First-principles data

| Formula | Space group | Theory | E_f [eV per atom] |
|---|---|---|---|
| Mo3Ir | Pm-3n | PET-OMAD-S (machine-learned potential) | -0.10 |